Calculated properties

Crystal	Space group	Theory	Result
Pd₃KCs₂F₁₂	C2, no. 5	DFT (r2SCAN)	average volume per atom 17.4 A^3/atom
La3Cd2Sb3O14	R-3m	DFT (r2SCAN)	energy offset between the first and second valence bands 0.00 eV